- rock salt MgO, (100) face: r²SCAN IP 5.44 eV; vs experiment: ionisation energy = 6.7 eV (rock-salt, (100) face)